DFT results

Within r²SCAN+rVV10, Ba2S4SrY (P2/m) is found to have a CIE 1976 lightness of 32, a CIELAB red-green coordinate a* of -4, a b* value of -15 and a metric chroma C*ab of 15.

Within DFT-r2SCAN, Ag6InSb (P-6m2) is found to have a NN Ag–Ag separation of 2.92 Å, a NN Ag–In separation of 2.97 Å and a NN Ag–Sb separation of 3.00 Å.

In2Se4SnY (P2/m) was studied in r²SCAN+rVV10, where its NN Y–Se separation equals 2.85 Å, its NN In–Se separation equals 2.97 Å and its NN Sn–Se separation equals 3.01 Å.

Br6HgKSc (P-31c) was studied in r²SCAN+rVV10, where its avg. Bader charge (K) equals 0.86 e, its avg. Bader charge (Hg) equals 0.80 e, its avg. Bader charge (Sc) equals 1.94 e and its avg. Bader charge (Br) equals -0.60 e.

B2NpRhRu2 (Cmmm) was studied in DFT-r2SCAN, where its wavelength of the dip in reflectivity equals 460 nm and its reflectance at the local minimum of the reflection spectrum equals 48 %.

Cl6MnRbSe (P1) was studied in r²SCAN+U+rVV10, where its conduction-band effective mass equals 4.20 m_0.

Cs3Sn4Zn (Pmmn) was studied in DFT-r2SCAN, where its average volume per atom equals 43.1 Å3/atom.

Ca2SrZn6 (P6/mmm) was studied in DFT-r2SCAN, where its unscreened Drude ħω_p equals 5.69 eV, its energy of the lowest-lying plasmon equals 10.92 eV, its quasi-static Q_LSPR (−ε1/ε2) at 633 nm equals 2.1, its solar energy absorption of an opaque layer equals 24 %, its visible transmittance T_vis at a film thickness of 10 nm equals 49 % and its width of the energy range where the principal components of Re ε differ in sign equals 0.00 eV.

Within DFT-r2SCAN, BS3Y4 (Cmmm) is found to have an elastic modulus c11 of 168 GPa, an elastic modulus c12 of 34.0 GPa, an elastic modulus c13 of 69.7 GPa, an elastic modulus c22 of 203 GPa, an elastic modulus c23 of 32.0 GPa and an elastic modulus c33 of 173 GPa.

Within DFT-r2SCAN, ClNiSe (Pmmn) (remark: With all its spins parallel, the crystal lies 19 meV per spin above this order in r2SCAN+rVV10, which is far less than in the model. So its spins don't follow the model, and none of these values can be relied on) is found to have a Weiss temperature of -130 K.

Nb2Sc (I4/mmm) was studied in DFT-r2SCAN, where its modulus of elasticity in shear equals 33.3 GPa, its E-modulus equals 90.2 GPa, its Poisson's coefficient ν equals 0.36, its calculated density equals 6.35 g/cm^3, its bulk modulus equals 104 GPa and its universal elastic anisotropy index equals 2.0.

Nb2O7Sn2 (C2/m) was studied in DFT-r2SCAN, where its calculated density equals 5.66 g/cm^3.

Within r²SCAN+U, Cl6KNpSn (P-31c) is found to have an E_above_hull of 61 meV atom⁻¹ and a calculated density of 3.31 g/cm^3.

Ag5Al4 (I4/mmm) was studied in DFT-r2SCAN, where its product of resistivity and electron mean free path along the least favourable axis equals 16.3 ×10⁻¹⁶ Ω m².

Within DFT-r2SCAN, TiFeAs (P4/nmm) is found to have a NN Fe–As separation of 2.50 Å and a NN Ti–As separation of 2.58 Å.

K3MoO8P2 (P-3m1) was studied in r²SCAN+U shifted to the HSE06 gap, where its optical absorption edge at 1 μm⁻¹ (direct transitions only) equals 4.21 eV, its calculated excess of the optical onset over the energy gap equals 0.59 eV, its optical absorption edge at 10 μm⁻¹ (direct transitions only) equals 4.33 eV, its optical absorption coefficient for vertical transitions at a wavelength of 589 nm equals 0.00 per μm and its ideal PCE at 0.5 μm absorber thickness (direct transitions only) equals 0.0 %.

Within DFT-r2SCAN, HfOZr4 (C2/c) is found to have a main component Vzz of the EFG tensor at Hf of 8.99 ×10²¹ V/m², an electric field gradient asymmetry η at the hafnium nucleus of 0.02, a Hf quadrupolar coupling constant CQ (absolute value) of 732 MHz, a highest NQR transition frequency for Hf of 157 MHz, a main component Vzz of the EFG tensor at O of -0.44 ×10²¹ V/m² and an electric field gradient asymmetry η at the oxygen nucleus of 0.53.

Within DFT-r2SCAN, FeB-type CuLa is found to have a mean Bader basin volume V_Bader of La of 26.3 Å³ and a mean Bader basin volume V_Bader of Cu of 22.9 Å³.

Co2IrY6 (C2/m) was studied in DFT-r2SCAN, where its avg. Bader charge (Y) equals 1.18 e, its avg. Bader charge (Co) equals -1.86 e and its avg. Bader charge (Ir) equals -3.07 e.

Within DFT-r2SCAN, B6Cr2Sc (P6/mmm) is found to have a mean Bader basin volume V_Bader of Sc of 8.3 Å³, a mean Bader basin volume V_Bader of Cr of 9.0 Å³ and a mean Bader basin volume V_Bader of B of 8.2 Å³.

Within r²SCAN+rVV10, AgCl5Te (Cc) is found to have a ΔHf of -0.71 eV per atom.

AlBr3 (C2/m) was studied in r²SCAN+rVV10, where its hole DOS mass mdh equals 1.5 m_0, its effective density of states in the valence band at 300 K equals 4.6e+19 cm⁻³ and its valence-band separation Ev1 − Ev2 equals 0.27 eV.

FeS8Ti4 (C2/m) was studied in DFT-r2SCAN, where its average iron spin moment with its induced spin polarisation included equals 2.39 μB.

CuHfIrPt (Pmmm) was studied in DFT-r2SCAN, where its bare plasma frequency ωpl equals 3.24 eV, its Fermi velocity vF (rms) equals 5.78 ×10⁵ m/s, its λ × ρ0 equals 31.3 ×10⁻¹⁶ Ω m², its minimum plasma energy ħω_p equals 2.98 eV, its Drude plasma energy (maximum over directions) equals 3.46 eV and its ρλ along the most favorable axis equals 28.2 ×10⁻¹⁶ Ω m².